Simulation summary

* PdZn8 (I4/mmm), Mg substituting for Zn (next to 2 Pd and 10 Zn), 1 in 24: WC (remark: doubtful: it includes the strain energy of another functional's geometry) substitution energy E_sub -0.03 eV
* Sr4In2Ga, (10-11)-oriented film, with a thickness of about 14 Å, orientation given in the ordered crystal's own axes: DFT (PBEsol) vacuum work function 2.88 eV
* TiPtTe4 (No. 164), antimony dopant on a platinum site (Sb_Pt), 1 out of 4: HSE06+D3(BJ) electronic DOS in a window of about ±0.4 eV centered on the Fermi energy 0.345 states/eV per atom
* C3N (No. 65), sulfur dopant on a nitrogen site (S_N), with 25% sulfur: r2SCAN meta-GGA total spin magnetic moment of the cell 0.988 Bohr magnetons, highest spin magnetic moment among all atomic sites 0.436 Bohr magnetons
* (0 0 1) Ag3Te2 surface (No. 113), film thickness 10.2 Å: MS-B86bl electronic DOS in a window of about ±0.2 eV centered on the Fermi energy 0.618 states/eV per atom
* Zn3S2Te (No. 156): HSE06 hybrid DFT cell length a 4.009 Å, cell parameter along the c axis 9.838 Å, ρ_calc 4.705 g/cc, nearest-neighbor distance averaged over all atoms 2.392 Å, minimum distance between any two atoms 2.331 Å
* PdTl2Br4Cl2 (No. 139): DFT (PBEsol) highest Gamma-point phonon wavenumber of the calculated cell 340.1 cm⁻¹
* TiNbMo4 (No. 65): DFT (PBEsol) compression modulus 230 GPa
* NbMo2Pt (No. 131), neutral molybdenum antisite on the platinum site (Mo_Pt), supercell size: 32 atoms: DFT (PBEsol) electronic DOS in a window of about ±0.4 eV centered on the Fermi energy 1.019 states/eV per atom
* WP2 (Cmc21), (100) surface, 9.5 Å film: GAM vacuum work function 4.69 eV
* Ta4Nb2C5 (C2/m), (110) surface, 13.5 Å film: DFT (PBEsol) calculated energy band gap 0.00 eV
* (0 1 0) ordered K0.6Na0.4I surface (No. 71), film thickness 13.7 Å: GAM electron affinity (EA) 1.96 eV
* ordered HfS1.5Se0.5 (No. 11), free-standing 2D crystal, layer count 2: DFT-LDA electron affinity (EA) 5.41 eV
* (0 0 1) Sr2Bi3 surface (No. 52), film thickness 9.9 Å: r²SCAN+rVV10 (remark: doubtful: it includes the strain energy of another functional's geometry) γ_surf 0.77 J/m2
* (11-20) Li4SrAs2 surface (No. 166), film thickness 8.7 Å: DFT (PBEsol) γ_surf 0.81 J/m2
* (11-20) BiInO3 surface (No. 161), film thickness 8.8 Å: HSE06 hybrid DFT ionization potential 6.84 eV